Computed values

When the (11$\bar{2}$0) face of SrCa$_2$N$_2$ (space group P$\bar{3}$m1) (5.9 Å thin film) is calculated with PBEsol, the surface energy is 1.16 J/m2.
We ran r2SCAN on the (10$\bar{1}$0) face of hexagonal ScRuSi (17.8 Å thin film) and found that its surface energy is 2.32 J/m2.